DFT results

We ran DFT-PBEsol on In3Al2As4Sb (space group Imm2) and found that its transverse speed of sound in a polycrystal is 2.403 km/s and its elastic Debye temperature is 265.6 K.
We ran r²SCAN+D3(BJ) on an In<sub>Ti</sub> center in GaTi<sub>2</sub>N MAX phase (on 1 of 16 sublattice sites) and found that its substitution energy is 4.0 eV.
When rhombohedral TlRuF<sub>6</sub> (space group R-3m) is calculated with hybrid DFT (HSE06), the theoretical band gap is 3.1 eV.
We ran DFT (r2SCAN) on the rhombohedral Zn<sub>7</sub>Hf<sub>6</sub> (10-11) surface (space group R-3m) (8.8 Å thick film) and found that its work function is 3.7 eV.